Simulation summary

formula; system; functional; remark; activation barrier from the adsorbed reactant [eV]; reverse activation barrier from the separately adsorbed products [eV]
the reaction CH3OH* → CH3O* + H* on Ir(111) precovered with 1.9 (Cp) per nm²; 1.61 nm² cell; RPBE//rev-vdW-DF2; the layer has a lower arrangement that the search missed; 0.95; 0.53